Calculated properties

PtTi$_{5}$ (Cmmm), +3% uniaxial strain along [010] by WC -> D(E) averaged from about 0.2 eV below to about 0.2 eV above E$_{F}$ 1.238 states/eV per atom
BiRu$_{2}$O$_{6}$ (P-31m), +2% biaxial strain in the (0001) plane by r2SCAN (remark: doubtful: the average over energy may be far from the value at the Fermi level itself, and can even change the other way) -> D(E) averaged from about 0.2 eV below to about 0.2 eV above E$_{F}$ 0.767 states/eV per atom